First-principles data

| formula | symmetry | method | remark | excess enthalpy over a mechanical mixture of R3̄ In₆WO₁₂ and R3̄ Al₆WO₁₂ [meV/atom] |
|---|---|---|---|---|
| Al₅InWO₁₂ (aluminum indium tungsten oxide) | P1 | DFT-PBEsol | doubtful: it includes the strain energy of another functional's geometry | 28.39 |
| Al₃In₃WO₁₂ (aluminum indium tungsten oxide) | R3 | DFT-PBEsol | doubtful: it includes the strain energy of another functional's geometry | 50.21 |